Calculated properties

Within MEAM (force field), rhombohedral NiMn [R-3m] ((0001) in-plane biaxial strain of +1.5%) is found to have a ΔE vs. the undeformed cell of 4.536 meV atom⁻¹ and an average in-plane stress (σ_xx + σ_yy)/2 (tensile > 0) of 3.988 GPa.
W2MoGeSi5 [Cm] was studied in r2SCAN meta-GGA, where its cell length a equals 12.06 Å, its unit-cell edge length b equals 4.569 Å, its lattice parameter c equals 4.549 Å, its density equals 9.122 g/cm^3, its mean nearest-neighbor separation equals 2.589 Å and its β (conventional cell) equals 100.6 deg.
Within DFT (PBEsol), rhombohedral MnPtNi2 [R-3m] (remark: not the ground state) is found to have a formation energy of 0.0 eV per atom.
orthorhombic CdZn5Te6 [C222] was studied in MACE-MPA-0 (machine-learned potential), where its V/N equals 27 Å3/atom.